Computed values

* Cd3Zr in Pm-3m, no. 221: PBEsol density of states within about 0.4 eV of the Fermi level 0.756 states/eV per atom